Computed values

Compound; Space group; Case; Theory; Result
HfZrSn2Se8; -; sheet, in-plane uniaxial ε = +1.2%, ⊥ shortest lattice translation; DFT-PBEsol; in-plane lateral strain -0.218 %
TiNbCP; R3m; -; DFT-PBEsol; lowest zone-center optical phonon frequency (negative if imaginary) 201.4 cm⁻¹